gas-phase dissociative ionization e⁻ + Nb(NMe2)2 → Nb(NMe2) + NMe2⁺ (rearranged) + 2 e⁻ by B2GP-PLYP-D3(BJ)//ωB97X-D3(BJ) (remark: not checked against measurements) => thermodynamic threshold (T = 0 K) 9.43 eV
Cl-covered diamond(100) at 4.0 Cl atoms/nm², starting from the clean (2×1) symmetric-dimer surface, removal of one surface atom as CCl(g), in-plane supercell area: 1.01 nm2 by RPBE//r2SCAN+rVV10 (remark: not checked against measurements; an upper bound; its electronic state is in doubt; r2SCAN+rVV10's magnetism here may be an artefact) => ΔE_rem (minimum over sites found, any ligands supplied by the surface) 7.52 eV
amorphous In-Ga-Zn-O (In:Ga:Zn = 2:3:1), In atom (bonded to 5 O at 2.07 to 2.17 Å) (the higher in coupling of 2 such), pristine, quenched model 5 by r2SCAN (remark: such values missed their lab check, which had only other elements; a learned potential made the glass) => QCC C_Q for In-115 150 MHz, electric field gradient asymmetry parameter 0.29
baddeleyite-type HfO₂, C_O–Cuᵢ complex, charge 0, spin 1/2, on the O site with 4 Hf at a mean 2.20 Å, about C1 symmetry, nucleus: Cu with 1 C at 1.87 Å, 2 O at 1.91 to 1.98 Å and 3 Hf at 2.59 to 2.72 Å, part of the defect, 1.87 Å from the atom with the most spin by r2SCAN on HSE06 geometries (remark: transition-metal guests' couplings missed their lab check; the orbital term is left out, and may be large) => ⁶³Cu anisotropic hyperfine constant b (A∥ = a + 2b) -46.5 MHz